DFT results

Q: What does PET-OMAD-S (machine-learned potential) give for WS2O (P4/mmm) (remark: doubtful: the cell and its end members may not have kept one structure)?
A: The alloy formation enthalpy from the Pm-3m parent compounds WO<sub>3</sub> and WS<sub>3</sub> is -4.448 meV/atom.